Computed values

Q: What does ωB97M-V//r2SCAN+rVV10 give for the reaction O-[C4H12NSi]* + Ti(NMe2)4 → O-Ti(NMe2)3* + [C4H12NSi]NMe2 (Ti(NMe2)4 = tetrakis(dimethylamido)titanium) at a full inhibitor layer of bis(dimethylamino)dimethylsilane (bound by SiMe2(NMe2)2 + H* → SiC4H12N* + C2H7N; 2.1 per nm²), less one molecule per cell, on amorphous SiO$_2$ surface bearing 4.1 OH groups per nm² (1.45 nm² cell) (remark: not checked against measurements; a higher saddle may lie on the way; an unconfirmed saddle; one patch of a glass that a learned potential made; the reference layer relaxed to a lower form; the slab has a lower form)?
A: The TS energy relative to separated reactants is 0.57 eV and the ΔE‡ (from the adsorbed state) is 1.42 eV.

Task: estimate the rev-vdW-DF2//r2SCAN+rVV10 result for the reaction [C5H14NSi]* + AlMe3 → Me* + [C5H14NSi]AlMe2* (AlMe3 = trimethylaluminium) at a full inhibitor layer of (dimethylamino)trimethylsilane (bound by SiMe3(NMe2) → SiC5H14N* + ½ H2; 2.0 per nm²) on clean (110) surface of tungsten (1.48 nm² cell) (remark: not checked against measurements; from a constrained structure, not a true saddle).
Answer: TS energy relative to separated reactants -0.26 eV and ΔE‡ (from the adsorbed state) 0.17 eV